{"compound": "Si on C's site near the interface of nitrided SiO2 on the polar faces of 4H-SiC", "system": "3.1 Å into the 4H-SiC from interface 2, the C face, (000-1), of 4H-SiC against nitrided SiO2, at a site bonded to 4 Si", "method": "hybrid DFT (HSE06)", "remark": "one site in one model; a metastable level; includes a wider rearrangement of the stack; not converged with the cell's size; a broken-symmetry spin state; this method missed its lab check", "(+3/+2) charge transition level above the VBM of 4H-SiC [eV]": 0.35, "+3/+2 transition level below the CBM of 4H-SiC [eV]": 2.78, "trap energy ET − EV for the +3/+2 transition, with respect to the a-SiO₂ valence band [eV]": 2.66, "(+3/+2) charge transition level below the CBM of amorphous SiO₂ [eV]": 4.81}